barium strontium cadmium nitride BaSrCd$_4$N$_4$ (C2/m, No. 12); r2SCAN+rVV10; ΔH$_{mix}$ relative to SrCd$_2$N$_2$ (P$\bar{3}$m1) and BaCd$_2$N$_2$ (P$\bar{3}$m1): 11.52 meV atom⁻¹